First-principles data

According to r2SCAN meta-GGA, a film of RhSi on BeTe (110) has an energy per unit interface area of 1.51 J m⁻².

According to r2SCAN+rVV10, D022 ZrAl<sub>3</sub> (partner: Al(001)) has an adhesion energy per unit area on Al(001) calculated with r2SCAN+rVV10 of 3.71 J m⁻² and a ratio of work of adhesion to work of cohesion for the interface with Al(001) (DFT, r2SCAN+rVV10) of 1.51.

According to r2SCAN+rVV10 with HSE06 band edges, YAlO<sub>3</sub> (001)/Y<sub>2</sub>O<sub>3</sub> (110) has a ΔE<sub>v</sub> (film relative to the substrate) of -0.130 eV and a ΔE<sub>c</sub> (film relative to the substrate) of 1.55 eV.

At the r2SCAN meta-GGA level, rhombohedral Hf<sub>2</sub>V<sub>2</sub>C<sub>3</sub> (hafnium vanadium carbide) (R-3m) shows a volume per atom of 11.9 A^3/atom.

At the r2SCAN+rVV10 with HSE06 band edges level, ScN (100)/TiO<sub>2</sub> (100) [P4<sub>2</sub>/mnm] shows a ΔE<sub>v</sub> (film relative to the substrate) of 2.93 eV and a ΔE<sub>c</sub> (film relative to the substrate) of 0.476 eV.

According to r2SCAN with HSE06 band edges, a film of In on InAs (100) (remark: this method failed a lab check: a barrier's change between two contacts on one III–V crystal; this method failed a lab check: a barrier's change between two nitrides or other such compounds on Si or Ge) has a φ<sub>Bn</sub> of -0.283 eV and a φ<sub>Bp</sub> of 0.532 eV.

According to r2SCAN meta-GGA, rhombohedral TaW<sub>2</sub>B<sub>6</sub> (tantalum tungsten boride) (R-3m) has a modulus of rigidity of 220 GPa and an elastic modulus (E) of 540 GPa.

According to r2SCAN with HSE06 band edges, NbB2 on ZnS(001) (remark: this method failed a lab check: a barrier's change between two contacts on one III–V crystal; this method failed a lab check: a barrier's change between two nitrides or other such compounds on Si or Ge) has a φ<sub>Bn</sub> of 1.15 eV and a φ<sub>Bp</sub> of 2.21 eV.